HSE06 on r2SCAN geometries gives interstitial C at the 90° Shockley partial in Si [Fd-3m] (Burgers vector 1/6⟨112⟩, line along ⟨110⟩, glide plane (111), core structure: glide set, with the single-period reconstruction, one defect per 15.4 Å of line) (remark: the same calculation in r2SCAN missed its lab check) a binding energy to the dislocation (positive if they attract, charge 0) of 2.12 eV and a binding energy to the dislocation (positive if they attract, charge -1) of 2.41 eV.